PBEsol gives Ge2 La1 Pt1 Si1 (space group I4mm) (constrained to the LaNiGe₂Si lattice) a bulk resistivity × MFP, c direction of 37.84 10⁻¹⁶ Ω m².

PBEsol gives Au1 In2 (space group I4/mcm) a bulk resistivity × MFP, c direction of 12.36 10⁻¹⁶ Ω m².

PBEsol predicts that Ag2 Mg1 Sr1 Zn2 (space group P3̄m1) has a bulk resistivity × MFP, c direction of 21.12 10⁻¹⁶ Ω m².

PBEsol gives Ba1 Ir2 Si2 (space group I4/mmm) a bulk resistivity × MFP, c direction of 18.61 10⁻¹⁶ Ω m².

r2SCAN predicts that Ag2 Cd1 Zn1 (space group I4̄m2) (constrained to the Ag₂ZnIn lattice) (remark: doubtful) has a bulk resistivity × MFP, c direction of 8.863 10⁻¹⁶ Ω m².

r2SCAN predicts that Au1 Mg3 Zn2 (space group P4/mmm) has a bulk resistivity × MFP, c direction of 10.33 10⁻¹⁶ Ω m².

r2SCAN gives TaNbVN3 (space group P-6) a bulk resistivity × MFP, c direction of 35.71 10⁻¹⁶ Ω m².

r2SCAN gives Au4 B1 P1 (space group P4/mmm) a bulk resistivity × MFP, c direction of 8.841 10⁻¹⁶ Ω m².